Calculations on a Cl atom (in Cl3Hf; bonded to Hf; one of 2 alike) of the adsorbed product of the step O-H* + HfCl4 → O-HfCl3* + HCl on a-InGaZnO4 (6.9 OH/nm²) (adsorbate coverage of 0.86 per nm²) with PBEsol ΔSCF on r2SCAN+rVV10 geometries (remark: not checked against measurements; one small patch, and a learned potential made the glass; the surface is metastable, as it has a lower form; the product may have lower forms) yield a chemical shift ΔEb of the chlorine 2p3/2 binding energy relative to chlorine bonded to hafnium in HfCl4 vapour of -2.19 eV.